* LaScAl2O6 in P4/mmm, 1/1 superlattice: DFT-PBEsol effective mass of electrons 0.74 m_e
* GeSi2C3 in P63mc: SCAN effective mass of electrons 0.45 m_e
* In2GaAlSb2As2 in P-4m2, 4/4 superlattice: DFT-r2SCAN effective mass of electrons 0.04 m_e
* Sb2SSeI2 in Pmn2_1: optB88-vdW effective mass of electrons 0.31 m_e
* BaSrTi2O6 in Pmma, 2/2 superlattice: DFT-r2SCAN (remark: doubtful) effective mass of electrons 0.62 m_e
* Zn6SSe5 in Cm: GLLB-SC effective mass of electrons 0.13 m_e
* LiAlS2 in P3m1: DFT-PBE effective mass of electrons 0.27 m_e
* SnSi2GeO8 in P-4m2, 1/1 superlattice: DFT-PBEsol effective mass of electrons 0.54 m_e